Calculated properties

diamond cubic Si, fluorine-carbon pair (F_i–C_Si), charge +1, C1 but nearly Cs symmetry, local vibrational mode: the 3rd highest of 4, mainly a stretch of Si-F | HSE06 at r2SCAN's lattice | harmonic frequency calculated in the 64-atom host supercell with one k-point: 580 cm-1
α-cristobalite SiO2(101) with 4.9 single silanols per nm², band of the scissor of CH2 bonded to two C (mixed with the antisymmetric deformation of CH3 bonded to O; antisymmetric deformation of CH3 bonded to C; 2 modes per cell) at the reacting site after the step O-H* + Si(nPr)(OMe)3 → O-Si(nPr)(OMe)2* + MeOH, 1.6 nm² cell | PBEsol (remark: such values missed their lab check in r2SCAN+rVV10; the product may have lower forms) | harmonic freq. (intensity-weighted avg.): 1419 cm-1